Relaxed structures from a DFT study of Be on B's site next to Si on As's site in BAs (F-43m)

They can include metastable forms, forms that only their symmetry keeps from distorting, and reference structures, such as a clean host or a free molecule. Many lattices were held, and may come from another functional. Learned potentials proposed many of the starting structures, and made any amorphous part.

A supercell with the defect (107 As, 107 B, 1 Be and 1 Si atoms), relaxed in r2SCAN:
216
Lattice="0 14.3535 0 -14.3535 0 0 0 0 14.3535" pbc="T T T"
B -9.569 0.001 0.001
B -7.177 2.393 -0.001
B -7.18 7.178 0.001
B -2.392 7.177 0.001
B -9.568 9.567 0.001
B -4.786 9.565 0.005
B 0.001 9.568 -0.001
B -2.404 11.934 0.029
B -7.18 11.961 0.006
B -4.811 14.34 0.029
As -13.159 1.195 1.192
As -8.372 1.195 1.197
As -3.591 1.196 1.197
As -10.766 3.589 1.196
As -5.98 3.588 1.196
As -1.197 3.587 1.192
As -13.158 5.98 1.195
As -8.373 5.98 1.196
As -3.591 5.983 1.196
As -10.766 8.372 1.196
As -5.983 8.371 1.199
As -1.196 8.373 1.197
As -3.588 10.748 1.216
As -13.158 10.766 1.196
As -8.374 10.763 1.199
As -10.763 13.155 1.196
As -5.998 13.157 1.216
As -1.196 13.154 1.197
B -2.394 -0.001 2.39
B -9.571 2.391 2.39
B -4.787 2.389 2.393
B -0.007 2.386 2.384
B -11.965 4.781 2.388
B -7.178 4.784 2.391
B -2.4 4.784 2.39
B -9.57 7.176 2.391
B -4.786 7.178 2.395
B -0.002 7.174 2.39
B -11.962 9.567 2.391
B -7.176 9.569 2.395
B -2.394 9.559 2.404
B -9.568 11.96 2.395
B -4.786 11.959 2.398
B -0.003 11.959 2.394
B -11.962 14.346 2.39
B -7.187 14.352 2.404
As -10.767 1.199 3.586
As -5.983 1.196 3.591
As -1.198 1.194 3.588
As -13.157 3.587 3.585
As -8.374 3.589 3.588
As -3.59 3.588 3.589
As -10.765 5.98 3.588
As -5.981 5.981 3.589
As -1.194 5.98 3.587
As -13.157 8.372 3.588
As -8.372 8.373 3.59
As -3.588 8.371 3.596
As -10.765 10.765 3.589
As -5.979 10.765 3.595
As -1.197 10.763 3.592
As -13.158 13.156 3.589
As -8.375 13.158 3.594
As -3.588 13.157 3.591
B -4.783 0.001 4.786
B 0.001 0.001 4.784
B -11.964 2.39 4.781
B -7.177 2.392 4.784
B -2.391 2.393 4.784
B -9.571 4.783 4.783
B -4.786 4.787 4.784
B -0.002 4.782 4.781
B -11.963 7.175 4.783
B -7.178 7.177 4.785
B -2.396 7.175 4.783
B -9.568 9.568 4.785
B -4.785 9.57 4.79
B 0 9.568 4.784
B -11.959 11.96 4.784
B -7.175 11.961 4.789
B -2.39 11.963 4.786
B -9.57 14.35 4.782
As -13.157 1.196 5.981
As -8.375 1.2 5.979
As -3.587 1.198 5.982
As -10.767 3.59 5.979
As -5.982 3.591 5.98
As -1.196 3.589 5.981
As -13.157 5.979 5.979
As -8.372 5.982 5.981
As -3.588 5.985 5.978
As -10.764 8.373 5.981
As -5.98 8.376 5.984
As -1.192 8.37 5.979
As -13.155 10.764 5.98
As -8.37 10.767 5.984
As -3.585 10.769 5.985
As -10.76 13.158 5.978
As -5.977 13.161 5.986
As -1.194 13.159 5.983
B -11.949 0 7.166
B -7.181 0.001 7.173
B -2.387 0.005 7.178
B -9.57 2.393 7.174
B -4.783 2.398 7.174
B 0 2.392 7.177
B -11.962 4.784 7.175
B -7.177 4.786 7.176
B -2.393 4.796 7.167
B -9.568 7.177 7.176
B -4.785 7.18 7.177
B 0.001 7.176 7.173
B -11.96 9.569 7.176
B -7.174 9.572 7.18
B -2.391 9.566 7.174
B -14.348 11.963 7.174
B -9.566 11.961 7.177
B -4.779 11.967 7.184
As -10.763 1.197 8.371
As -5.985 1.206 8.37
As -1.193 1.197 8.378
As -13.158 3.588 8.374
As -8.374 3.592 8.371
As -3.586 3.608 8.359
As -10.765 5.981 8.372
As -5.981 5.987 8.372
As -1.196 5.984 8.37
As -13.154 8.37 8.37
As -8.37 8.375 8.373
As -3.586 8.376 8.375
As -10.759 10.764 8.374
As -5.974 10.772 8.38
As -1.187 10.762 8.37
As -13.135 13.159 8.357
As -8.369 13.161 8.376
As -3.576 13.171 8.387
B -2.4 2.42 9.547
B -14.322 14.344 9.546
B -9.568 0.002 9.569
B -4.792 0.012 9.565
B -11.958 2.391 9.567
B -7.181 2.399 9.568
B -9.568 4.787 9.567
B -4.786 4.791 9.566
B -0.002 4.789 9.567
B -11.958 7.177 9.568
B -7.176 7.181 9.569
B -2.391 7.178 9.569
B -14.347 9.565 9.568
B -9.565 9.569 9.569
B -4.78 9.575 9.575
B -11.955 11.959 9.567
B -7.172 11.965 9.575
B -2.38 11.956 9.565
As -3.606 1.276 10.75
As -1.113 13.14 10.75
As -13.153 1.199 10.764
As -8.372 1.198 10.766
As -10.764 3.589 10.763
As -5.997 3.61 10.766
As -1.194 3.594 10.763
As -13.157 5.982 10.763
As -8.377 5.987 10.765
As -3.589 5.983 10.765
As -10.758 8.369 10.765
As -5.979 8.377 10.768
As -1.194 8.373 10.766
As -13.135 10.747 10.766
As -8.37 10.767 10.769
As -3.578 10.779 10.778
As -10.762 13.157 10.766
As -5.969 13.166 10.777
B -14.321 11.933 11.95
Be -2.447 14.297 11.915
B -11.962 0 11.96
B -7.177 0.004 11.965
B -9.569 2.395 11.961
B -4.812 2.422 11.951
B -0.017 2.377 11.953
B -11.958 4.788 11.957
B -7.187 4.798 11.959
B -2.393 4.784 11.959
B -14.351 7.176 11.961
B -9.569 7.177 11.961
B -4.784 7.178 11.961
B -11.948 9.558 11.96
B -7.182 9.564 11.965
B -2.387 9.568 11.965
B -4.797 11.95 11.979
B -9.567 11.962 11.962
As -10.764 1.195 13.156
As -5.977 1.196 13.16
As -13.153 3.593 13.153
As -8.373 3.59 13.157
As -3.593 3.595 13.157
As -10.765 5.981 13.157
As -5.985 5.986 13.157
As -1.197 5.982 13.156
As -13.156 8.372 13.158
As -8.376 8.369 13.159
As -3.589 8.374 13.159
As -10.76 10.761 13.157
As -5.989 10.758 13.163
As -1.194 10.769 13.159
As -3.612 13.132 13.23
As -13.152 13.153 13.159
As -8.371 13.158 13.16
Si -1.079 1.314 13.264
B -11.968 2.389 14.348
B -2.411 2.368 14.324
B -0.004 4.778 14.347
B -0.027 14.334 14.324
B -9.571 4.784 14.352
B -4.789 4.79 14.35
B -11.962 7.174 14.352
B -11.956 11.957 14.35
